Cs₂HgSe₂ (Pbam, orthorhombic) by r2SCAN+rVV10 => total (electronic + ionic) dielectric constant 6.6
tetragonal Na3PS4 (P-421c) by r2SCAN+rVV10 => total (electronic + ionic) dielectric constant 9.0
PbICl (lead chloride iodide) (Pnma, orthorhombic) by r2SCAN+rVV10 => total (electronic + ionic) dielectric constant 68.7
AcInSe₂ (R3̄m, rhombohedral) by r2SCAN => total (electronic + ionic) dielectric constant 28.5
Ra2LaI2Br5 (P21/m) by r2SCAN+rVV10 => total (electronic + ionic) dielectric constant 9.2
Ruddlesden-Popper Ca₃Ti₂O₇ by r2SCAN => total (electronic + ionic) dielectric constant 72.2; vs lab value: static permittivity = 55 (ceramic, 298 K, at 1 MHz)
K₂AgNbO₄ (Amm2, orthorhombic) by r2SCAN => total (electronic + ionic) dielectric constant 26.5
TeO2 (Fdd2) by HSE06 => total (electronic + ionic) dielectric constant 16.6; vs lab value: TeO2 (P41212): static permittivity = 23.4 (single crystal, 298 K)
SbTeI (antimony telluroiodide) (C2/m, monoclinic) by r2SCAN+rVV10 => total (electronic + ionic) dielectric constant 43.1
monoclinic cesium hexabromobismuthate(III) by r2SCAN+rVV10 => total (electronic + ionic) dielectric constant 9.3
LuAgTe2 (P-421m) by r2SCAN+rVV10 => total (electronic + ionic) dielectric constant 17.5
CsCuMgS₂ (I4̄m2, tetragonal) by r2SCAN+rVV10 => total (electronic + ionic) dielectric constant 8.5